First-principles data

tetragonal Zn4MoTi5 (P4/mmm), (1 1 0) face, 6.7 Å film
functional: PBEsol
work function: 4.42 eV

tetragonal PdIrNb2 (P4/mmm), (1 1 0) face, 7.9 Å film
functional: LDA
work function: 4.15 eV

AuPdCa2, thin (110)-oriented layer, about 10 Å thick, with Ba for the outermost Ca
functional: optB88-vdW
work function: 2.19 eV

cubic zirconium dodecaboride (Fm-3m), (0 0 1) face, 11.0 Å film
functional: LDA
work function: 5.44 eV

ruthenium, (10-11) face, 10.2 Å film
functional: r2SCAN+D3(BJ)-ATM
work function: 4.96 eV
measured: Ru (hcp, P63/mmc): work function = 4.52 eV (photoelectric)

MgZn2-type Na2K, (10-10) face, 19.0 Å film
functional: SOGGA
work function: 2.42 eV

V8Cr (I4/mmm), (101) surface, 11.1 Å film
functional: HSE06
work function: 3.69 eV

monoclinic Ga3Ni2Ca2 (C2/m), (1 0 0) face, 8.9 Å film
functional: PBEsol
work function: 3.16 eV

rhombohedral SnLiAs (R-3m), (10-11) face, 3.6 Å film
functional: PBEsol
work function: 3.83 eV

CaPtAs (P-6m2), (11-20) surface, 4.2 Å film
functional: HSE06
work function: 3.89 eV

tetragonal CoRh4 (I4/m), (1 1 0) face, 8.3 Å film
functional: HISS
remark: doubtful
work function: 4.15 eV

LaMnTiGe2 (I-4m2), (100) surface, 8.1 Å film
functional: PBEsol
remark: doubtful
work function: 3.90 eV

LaRu2GeN (Cmcm), (100) surface, 7.9 Å film
functional: rev-vdW-DF2
work function: 3.97 eV

monoclinic V5Se2S2 (C2/m), (0 0 1) face, 19.3 Å film
functional: PBEsol
work function: 3.67 eV

BaPdSn (P213), (001) surface, 10.6 Å film
functional: r²SCAN
work function: 3.31 eV

hexagonal molybdenum monoarsenide (P-6m2), (11-20) face, 6.6 Å film
functional: PBEsol
work function: 4.58 eV

trigonal Mn2PbO6 (P-31m), (11-20) face, 9.8 Å film
functional: PBEsol
remark: not the ground state
work function: 6.01 eV

tetragonal Pt2GdSi2 (P4/nmm), (1 0 0) face, 8.3 Å film
functional: r²SCAN
work function: 4.29 eV

Ca3NiAl3Si2 (P-62m), (10-10) surface, 17.7 Å film
functional: HSE06
work function: 3.06 eV

rhombohedral W3Nb4 (R-3m), (0001) face, 19.4 Å film
functional: HISS+SOC
work function: 4.20 eV

YNi2Ga (R-3m), (11-20) surface, 12.3 Å film
functional: r2SCAN-L
work function: 4.08 eV

orthorhombic dinickel boride (Pnma), (0 0 1) face, 9.3 Å film
functional: HSE06
work function: 4.86 eV

TlK, thin (11-20)-oriented layer, about 11 Å thick, with In for the outermost Tl
functional: PBEsol
work function: 2.60 eV

Mg3La2Zn3 (R3m), (11-20) surface, 5.0 Å film
functional: PBEsol
work function: 3.50 eV

Ba2Pd6GaAs (R-3m), (11-20) surface, 9.9 Å film
functional: HSE06
work function: 3.79 eV

tetragonal In5YLa4 (P4/mmm), (1 1 0) face, 10.8 Å film
functional: EV93
work function: 2.61 eV

ZnSr2Ba, thin (110)-oriented layer, about 8 Å thick (on the ordered crystal's own axes)
functional: N12
work function: 2.28 eV

tetragonal GaCuZr4 (P4/mcc), (1 0 1) face, 8.1 Å film
functional: optB88-vdW
work function: 3.27 eV

Nb2Se3, Ta at the Nb position (site 1 of 2) in a sheet, 1 in 14
functional: optB88-vdW
remark: doubtful
work function: 5.31 eV

tetragonal Ni4Rh (I4/mmm), (1 1 0) face, 7.2 Å film
functional: HSE12s
remark: doubtful: the run may have ended in a false, metastable or unconverged electronic or spin state
work function: 4.15 eV

tetragonal Ni2Sc3Mg (P4/mmm), (1 1 0) face, 8.9 Å film
functional: r²SCAN
work function: 3.44 eV

Sc3Ru3BP2 (P-62m), (10-10) surface, 11.3 Å film
functional: HSE12s
work function: 3.54 eV